Computed values

According to SG4, the (110) surface plane of Cu₂GaY₂ (Cmmm) (11.6 Å thick layer) (remark: doubtful: it includes the strain energy of another functional's geometry) has a specific surface energy of 1.52 J/m2. At the PBEsol level, the (100) surface plane of Pt₅Ti (Cmmm) (9.7 Å thick layer) shows a specific surface energy of 2.47 J/m2. According to r2SCAN, Vac_Al⁰ (next to 2 N) in Al₂Ga₂NP₃ (P1) (32-atom supercell) has a maximum atomic displacement in the host lattice of 0.596 angstrom. According to optPBE-vdW, the (110) surface plane of B1 CeN (7.1 Å thick layer) has a workfunction of 2.67 eV. According to HSE06, the (010) surface plane of CoIr₂Sc₃ (Cmmm) (13.4 Å thick layer) has a net spin moment of 0.20 μ_B/atom. According to r2SCAN, Ba_K in KNaO₆Ru₂ (C2/c) (1 out of 4) (remark: not the ground state) has a theoretical widest gap in the density of states around EF of 0.295 eV and a theoretical gap between the highest occupied and lowest unoccupied levels of 0.295 eV. According to HSE06, the (001) surface plane of ordered TiTa₀.₅Nb₁.₅ (P-1) (13.8 Å thick layer) has a theoretical band gap of 0.00 eV. According to SevenNet-l3i5 (machine-learned potential), the (010) surface of SrYCuS3 (P21/m) (3.9 Å film) has a specific surface energy of 0.60 J/m2.